DFT results

compound; symmetry; case; functional; DOS within ~0.4 eV of EF [states/eV per atom]
Ta₂V₂C₃; P-1; -; AM05; 0.488
Ti3W5; C2/m; neutral C interstitial, 24-atom cell; DFT (PBEsol); 0.831